{"compound": "Cs3Au2I", "space_group": "C2/c", "method": "WC", "remark": "doubtful", "CBM effective mass [m0]": 0.74}
{"compound": "BaPt2In", "space_group": "P63/mmc", "system": "Sr substituting for Ba, 1 in 8", "method": "HSE", "remark": "doubtful", "density of states N(E) averaged over approximately E_F ± 0.4 eV [states/eV per atom]": 0.323}
{"compound": "MgCdZn2Se4", "space_group": "I-42m", "system": "S_Se, sublattice concentration 1/16", "method": "LDA", "remark": "doubtful: it includes the strain energy of another functional's geometry", "substitutional energy [eV]": -0.39}
{"compound": "HfTiPt2Se8", "space_group": "C2", "system": "nanosheet, 2 ML", "method": "rev-vdW-DF2", "remark": "doubtful: the cells may differ in a second way, such as a distortion that only some of them made, so their differences needn't come from the stated change", "ionisation energy [eV]": 5.64}
{"compound": "MgAc2O4", "space_group": "I4/mmm", "system": "(100) surface, 3.9 Å film", "method": "r²SCAN", "E_vac − E_CBM [eV]": 1.24}
{"compound": "K2InBiCl6", "space_group": "R3", "system": "neutral Vac_K (site 2 of 2), supercell of 30 atoms", "method": "r²SCAN", "remark": "doubtful: the moment doesn't fit the electron count, so bands are partly filled on this k-mesh", "net μ_spin per cell [μ_B]": 0.778, "largest on-site spin moment [μ_B]": 0.267}
{"compound": "YGa3", "space_group": "R-3m", "method": "GGA-PBEsol", "V/N [A^3/atom]": 18.6}
{"compound": "filled skutterudite LaRu4As12", "space_group": "Im-3", "system": "Ir_Ru, sublattice concentration 1/8", "method": "r²SCAN", "substitutional energy [eV]": -0.91}
{"compound": "ZrAuGa", "space_group": "F-43m", "system": "(110) facet, 13.2 Å thin film", "method": "r2SCAN+SOC", "remark": "doubtful: it includes the strain energy of another functional's geometry", "surface energy per unit area [J/m2]": 1.92}
{"compound": "ilmenite-type NiTiO3", "system": "Pb_Ni, sublattice concentration 1/8", "method": "r²SCAN", "remark": "not the ground state", "substitutional energy [eV]": 1.69}
{"compound": "NiAs-type AlAs", "space_group": "P63/mmc", "system": "S substituting for As, 16.7% S", "method": "HSE", "density of states N(E) averaged over approximately E_F ± 0.4 eV [states/eV per atom]": 0.137}
{"compound": "YAl6", "space_group": "P4/nbm", "system": "neutral Y_Al (5-fold site), supercell of 28 atoms", "method": "r²SCAN", "density of states N(E) averaged over approximately E_F ± 0.4 eV [states/eV per atom]": 0.364}
{"compound": "LaCrCl6", "space_group": "Fm-3m", "method": "r2SCAN+rVV10", "direction-averaged hole mass m_h (harmonic mean) [m0]": 3.252, "largest on-site spin moment [μ_B]": 2.770}
{"compound": "Mg2Zn2S3Te", "space_group": "P3m1", "system": "neutral Zn_i, supercell of 32 atoms", "method": "PBE0", "remark": "doubtful: the run may have ended in a false, metastable or unconverged electronic or spin state", "net μ_spin per cell [μ_B]": 0.500, "largest on-site spin moment [μ_B]": 0.129}
{"compound": "Ag13In3", "space_group": "Amm2", "method": "GGA-PBEsol", "remark": "doubtful", "density of states N(E) averaged over approximately E_F ± 0.4 eV [states/eV per atom]": 0.261}
{"compound": "BeNaAgSnSe4", "space_group": "I-4", "method": "PBEsol+D3(BJ)", "remark": "doubtful: it includes the strain energy of another functional's geometry", "alloy formation enthalpy from the I-42m parent compounds BeAg2SnSe4 and BeNa2SnSe4 [meV atom⁻¹]": 2.849}